First-principles data

MACE-MPA-0 (machine-learned potential) gives PbMgSn<sub>2</sub>S<sub>4</sub> (space group Cmmm, No. 65) a formation energy of -0.7 eV atom⁻¹.

rev-vdW-DF2 predicts that Cd2GeSe4 (space group I-42m) (remark: doubtful: it includes the strain energy of another functional's geometry) has an energy difference ΔE with respect to the Aem2 phase of -41.62 meV/atom.

r2SCAN predicts that CrS (space group P63/mmc) (+2.4% biaxial strain in the (0001) plane) has a DOS within ~0.2 eV of E<sub>F</sub> of 1.062 states/eV per atom, a ⟨v<sub>F</sub>⟩ of 2.512 10⁵ m/s, a largest single-site spin moment (m<sub>max</sub>) of 3.318 μ_B, an atomic orbital magnetic moment (most magnetic element) of -0.020 μ_B, an E<sub>strained</sub> − E<sub>unstrained</sub> of 8.399 meV/atom and an average of the two in-plane principal stresses (tension taken as positive) of 3.380 GPa. Experimentally, unstrained CrS (C2/c) has an ordered moment of 3.4 μB (for Cr, 77 K).

r2SCAN predicts that Ta<sub>5</sub>Ag<sub>3</sub> (space group C2/m, No. 12) ((010)-plane biaxial strain: +1.6%, cell clamped out of plane) has a DOS within ~0.2 eV of E<sub>F</sub> of 0.827 states/eV per atom, an E<sub>strained</sub> − E<sub>unstrained</sub> of 10.51 meV/atom and an average of the two in-plane principal stresses (tension taken as positive) of 5.658 GPa.

LDA gives Pd<sub>6</sub>NiBi (space group P4/mmm, No. 123) (-1% axial strain in the [001] direction) a calculated E<sub>g</sub> of 0.0 eV.

PBEsol gives Hf2ZrTiN4 (space group C2/m) (-1.5% biaxial strain in the (100) plane) a DOS within ~0.2 eV of E<sub>F</sub> of 0.348 states/eV per atom, an E<sub>strained</sub> − E<sub>unstrained</sub> of 7.843 meV/atom and an average of the two in-plane principal stresses (tension taken as positive) of -7.641 GPa.

PBEsol predicts that Sc<sub>4</sub>PAsBi<sub>2</sub> (space group P2/m, No. 10) ((010)-plane biaxial strain: -3%, cell clamped out of plane) has a calculated E<sub>g</sub> of 0.0 eV.

PBEsol predicts that Ge<sub>6</sub>TeSe<sub>3</sub>S<sub>2</sub> (space group P1, No. 1) ((001)-plane biaxial strain: -2%) has a maximum first-shell Ge–neighbour separation r<sub>max</sub> of 3.156 Å and a strain perpendicular to the (001) plane of 1.430 %.

PBEsol gives KIF (space group I4/mmm, No. 139) a volume of 27 Å³/atom.

r2SCAN gives Pb<sub>4</sub>Sn<sub>2</sub>Te<sub>3</sub>Se<sub>3</sub> (space group C2/m, No. 12) a volume of 31 Å³/atom.

HSE06 gives SnPtS<sub>4</sub> (space group P-4m2, No. 115) a formation energy of -0.4 eV atom⁻¹.

HSE06+BSE gives tetragonal SrTiO3 (space group I4/mcm) an E<sub>b</sub>^exc of the direct-exciton ground state of 0.388 eV and a n<sub>BSE</sub>(589 nm) of 2.492. In experiments on SrTiO3 (Pm-3m), the refractive index is 2.49 (average index, visible).

PBEsol gives Sn<sub>2</sub>NbVO<sub>8</sub>F<sub>2</sub> (space group Cm, No. 8) (remark: doubtful) a harmonic mean of the directional hole effective masses of 3.428 m_e.

r2SCAN gives TaW<sub>6</sub>Co (space group P4/mmm, No. 123) a formation energy of 0.1 eV atom⁻¹.

LDA predicts that K<sub>2</sub>BaTa<sub>2</sub>O<sub>7</sub> (space group I4/mmm, No. 139) has a volume of 14 Å³/atom.

HSEsol predicts that CoPd3In2 (space group Cm) (on the lattice of CoCu3In2) has a net magnetic moment μ of 0.3 μB per atom.

mTASK predicts that IrSnTe (space group P2<sub>1</sub>/c, No. 14) has a harmonic mean of the directional hole effective masses of 0.247 m_e and a 50th-percentile optical transition energy of 3.407 eV.

MACE-MPA-0 (machine-learned potential) gives FeCo3B4 (space group Pmm2) a lowest zone-center optical phonon frequency (negative if imaginary) of 164.6 cm⁻¹.

HSE06 predicts that In<sub>2</sub>SbSe (space group R-3m, No. 166) has a calculated E<sub>g</sub> of 0.0 eV.

MN15 gives RbNbO<sub>3</sub> (space group R3m, No. 160) a calculated direct gap E<sub>g</sub>,dir of 6.554 eV.

r2SCAN+D3(BJ) gives F (space group Fmmm, No. 69) an electron effective mass m* of 1.49 m_e.

PBEsol predicts that Li<sub>2</sub>BeSi (space group F-43m, No. 216) has a volume of 12 Å³/atom.

r2SCAN gives Ge<sub>4</sub>SiC (space group P3m1, No. 156) a length of lattice vector a of 3.722 Å, a c-axis lattice parameter of 9.255 Å, a crystal density of 4.944 g cm⁻³, a mean NN distance of 2.215 Å, a shortest Ge nearest-neighbour distance of 2.008 Å and a maximum first-shell Ge–neighbour separation r<sub>max</sub> of 2.418 Å.

HSE06+D3(BJ) gives TiTaSTe3 (space group P3m1) a DOS within ~0.2 eV of E<sub>F</sub> of 0.483 states/eV per atom.